Crystal & Space group & Method & Remark & ΔE_mix vs. Amm2 VWB2 and Amm2 VWC2 [meV atom⁻¹] \\
\hline
VWBC & Pm, #6 & rMS-RPBEl & doubtful: it includes the strain energy of another functional's geometry & 235.8 \\
V2W2B3C & Cm, #8 & RPA@r2SCAN & doubtful: the cell and its end members may not have kept one structure & 134.5 \\